DFT results

orthorhombic KGaGeSe4 (Pnnm) was studied in HSE06 hybrid DFT, where its calculated band gap equals 2.47 eV. In experiments on KGaGeSe4 (monoclinic), the band gap is 2.32 eV.